niobium trialuminide (I4/mmm), iridium diffusing by the vacancy mechanism, occupying the Al lattice site, associated with a missing Al atom by r2SCAN (remark: this method missed its lab check) => activation energy of diffusion at a fixed vacancy concentration 1.93 eV
ruthenium monosilicide (Pm-3m), sodium diffusing by the vacancy mechanism, occupying the Si lattice site, associated with a missing Si atom by RPBE on r²SCAN geometries (remark: the same calculation in r2SCAN missed its lab check; may not be converged with the cell's size) => activation energy of diffusion at a fixed vacancy concentration 2.36 eV
ScAl (Pm-3m), sodium diffusing by the vacancy mechanism, occupying the Sc lattice site, associated with a missing Sc atom by r2SCAN (remark: this method missed its lab check; the whole cell distorts, so it may depend on the cell's size; an upper bound) => activation energy of diffusion at a fixed vacancy concentration 1.71 eV
Nb4N3 (I4/mmm), hafnium diffusing by the vacancy mechanism, occupying the Nb lattice site, associated with a missing Nb atom by optB86b-vdW on r²SCAN geometries (remark: the same calculation in r2SCAN missed its lab check) => activation energy of diffusion at a fixed vacancy concentration 3.76 eV
titanium disilicide (Cmcm), calcium diffusing by the vacancy mechanism, substituting for Si, with an Si vacancy partner, cell setting a < c < b by r2SCAN (remark: this method missed its lab check) => activation energy of diffusion at a fixed vacancy concentration 0.49 eV
TiSi (Pnma), Ag migration by the vacancy mechanism, on Si's site, paired with a vacancy of Si, axes b < c < a by RPBE on r²SCAN geometries (remark: the same calculation in r2SCAN missed its lab check; an upper bound) => activation energy of diffusion at a fixed vacancy concentration 2.75 eV
tungsten hemicarbide (P-31m), tantalum diffusing by the vacancy mechanism, occupying the W lattice site, associated with a missing W atom by optB86b-vdW on r²SCAN geometries (remark: the same calculation in r2SCAN missed its lab check) => activation energy of diffusion at a fixed vacancy concentration 2.97 eV
OsAl (Pm-3m), K migration by the vacancy mechanism, on Os's site, paired with a vacancy of Os by r2SCAN (remark: this method missed its lab check; an upper bound) => activation energy of diffusion at a fixed vacancy concentration 2.41 eV
tantalum disilicide (P6222), gallium diffusing by the vacancy mechanism, occupying the Si lattice site, associated with a missing Si atom by PBEsol on r²SCAN geometries (remark: the same calculation in r2SCAN missed its lab check) => activation energy of diffusion at a fixed vacancy concentration 0.75 eV
TiAlN2 (I41/amd), antimony diffusing by the vacancy mechanism, atomically ordered alloy, impurity substituting for nitrogen and paired with a vacant nitrogen site by r2SCAN (remark: this method missed its lab check) => activation energy of diffusion at a fixed vacancy concentration 2.52 eV
RuTi (Pm-3m), sodium diffusing by the vacancy mechanism, occupying the Ti lattice site, associated with a missing Ti atom by r2SCAN (remark: this method missed its lab check; may not be converged with the cell's size; an upper bound) => activation energy of diffusion at a fixed vacancy concentration 2.85 eV
IrAl (Pm-3m), Rh migration by the vacancy mechanism, on Ir's site, paired with a vacancy of Ir by optB86b-vdW on r²SCAN geometries (remark: the same calculation in r2SCAN missed its lab check; an upper bound) => activation energy of diffusion at a fixed vacancy concentration 4.56 eV
vanadium aluminium carbide (P63/mmc), yttrium diffusing by the vacancy mechanism, occupying the Al lattice site, associated with a missing Al atom by RPBE on r²SCAN geometries (remark: the same calculation in r2SCAN missed its lab check; an upper bound) => activation energy of diffusion at a fixed vacancy concentration 0.48 eV
gold dialuminide (Fm-3m), germanium diffusing by the vacancy mechanism, occupying the Al lattice site, associated with a missing Al atom by r2SCAN (remark: this method missed its lab check) => activation energy of diffusion at a fixed vacancy concentration 0.89 eV
tantalum heminitride (P-31m), iridium diffusing by the vacancy mechanism, occupying the Ta lattice site, associated with a missing Ta atom by optB86b-vdW on r²SCAN geometries (remark: the same calculation in r2SCAN missed its lab check) => activation energy of diffusion at a fixed vacancy concentration 2.72 eV
rhodium monosilicide (Pnma), magnesium diffusing by the vacancy mechanism, substitutional on the Si site, paired with a Si vacancy, b < a < c setting by optB86b-vdW on r²SCAN geometries (remark: the same calculation in r2SCAN missed its lab check) => activation energy of diffusion at a fixed vacancy concentration 0.75 eV